Simulation summary

AlGa$_2$InS$_6$ in C2/c, (001) face, film thickness 6.2 Å
functional: r2SCAN+SOC
specific surface energy: 0.4 J/m^2